Computed values

With PET-OMAD-S (machine-learned potential), we obtain for MoN2Zr (#187) (keeping the HfZrN2 lattice) (remark: without LO-TO splitting) a highest zone-center phonon frequency of 547 cm⁻¹.
Calculations on CoMoRuTi3 (#99) (+0.5% equibiaxial strain in (001)) with RPBE yield a calculated band gap of 0.00 eV.